| crystal | system | method | remark | harmonic normal-mode frequency [cm^-1] | vibrational wavenumber in the harmonic approximation with hydrogen exchanged for deuterium [cm^-1] |
|---|---|---|---|---|---|
| α-cristobalite SiO2(101) surface with 4.9 single silanol groups per nm² | band of the antisymmetric Si-O stretch of O bonded to two Si (one mode per cell) at the reacting site before the step O-SiMe3* + MoO2Cl2 → O-MoO2Cl* + SiMe3Cl (earlier: SiMe3(NMe2) binds at O-H and loses NMe2 as HNMe2), 1.6 nm² per periodic cell | r2SCAN+rVV10 | such values missed their lab check in r2SCAN+rVV10 | 1085 | 1085 |